wurtzite AlN (P63mc), S on N's site next to Zn on Al's site, charge 0 | r2SCAN (remark: such values missed their lab check, which had only other elements) | initial-state Al 2p core-level binding energy shift relative to the pristine crystal, averaged over 2 atoms at 2.8 Å from the defect center (lower value of 2 inequivalent site types at that distance) 0.23 eV | Al 2p BE shift vs. defect-free bulk in the initial-state approximation (single atom 2.8 Å from the defect centre, higher-valued of 2 environments at this distance) 0.31 eV | initial-state Al 2p core-level shift (CLS) in binding energy vs. pristine bulk, mean over 2 atoms 3.2 Å from the defect centre -0.18 eV | initial-state Al 2p core-level shift (CLS) in binding energy vs. pristine bulk, mean over 2 atoms 3.6 Å from the defect centre -0.20 eV | initial-state Al 2p core-level shift (CLS) in binding energy vs. pristine bulk, mean over 2 atoms 3.8 Å from the defect centre -0.28 eV
zinc-blende AlAs (F-43m), Si on Al's site next to a vacancy of Al, charge -2 | r2SCAN (remark: such values missed their lab check, which had only other elements; one k-point can split like atoms by about 0.3 eV) | initial-state Al 2p core-level shift (CLS) in binding energy vs. pristine bulk, mean over 2 atoms 3.3 Å from the defect centre -0.62 eV | initial-state Al 2p core-level shift (CLS) in binding energy vs. pristine bulk, mean over 2 atoms 3.4 Å from the defect centre -0.70 eV | initial-state Al 2p core-level shift (CLS) in binding energy vs. pristine bulk, mean over 2 atoms 4.4 Å from the defect centre -0.81 eV | initial-state Al 2p core-level shift (CLS) in binding energy vs. pristine bulk, mean over 4 atoms 5.2 Å from the defect centre -0.82 eV | Al 2p initial-state CLS (binding-energy scale, perfect-crystal reference) of one atom at a distance of 5.9 Å from the defect centre -0.80 eV